DFT results

| compound | space group | functional | remark | mixing energy relative to RhIn and LaIn in the Pm3̄m structure [meV/atom] |
|---|---|---|---|---|
| La₃RhIn₄ | #229 | SevenNet-l3i5 (machine-learned potential) | doubtful: the cell and its end members may not have kept one structure | 238.2 |